Computed values

compound, case, functional, remark, molecular adsorption energy (negative if bound) [eV]
amorphous HfO2 film surface with an areal OH density of 6.7/nm², "HfCl4 adsorbed on a full inhibitor layer of benzotriazole (bound by benzotriazole + OH* → C6H4N3* + H2O; 4.2 per nm²), less one molecule per cell,, 1.19 nm² cell", rev-vdW-DF2//r2SCAN+rVV10, not checked against measurements; it binds more strongly between the inhibitors; one patch of a glass that a learned potential made, -0.88
bare TiN(100), "SiH3(NSi2H6) adsorbed on a full inhibitor layer of aniline (bound by aniline → C6H6N* + ½ H2; 4.5 per nm²), less one molecule per cell,, 1.78 nm² cell", rev-vdW-DF2//r2SCAN+rVV10, not checked against measurements, -1.02
Cu(100) surface with a c(2×2) half layer of Cl in fourfold hollows, "MoO2Cl2 adsorbed, 1.01 nm² cell", r2SCAN+rVV10, not checked against measurements, -0.43
pristine Ru(10-10), "MoO2Cl2 adsorbed on a full inhibitor layer of (dimethylamino)trimethylsilane (bound by SiMe3(NMe2) → SiC5H14N* + ½ H2; 2.2 per nm²), less one molecule per cell,, 0.92 nm² cell", r2SCAN+rVV10, not checked against measurements; r2SCAN+rVV10's magnetism here may be an artefact, -4.07
pristine W(110), "WF6 adsorbed on a full inhibitor layer of acetic acid (bound by AcOH → C2H3O2* + ½ H2; 7.4 per nm²), 1.48 nm² cell", r2SCAN+rVV10, "not checked against measurements; the adsorbed precursor is ionized, so this holds only at about one per cell", -0.99
low-cristobalite SiO2(101) carrying 4.9 surface-bound OCH3 species per nm², "tricarbonyl(trimethylenemethane)ruthenium adsorbed, 1.63 nm² cell", optB88-vdW//r2SCAN+rVV10, not checked against measurements, -0.66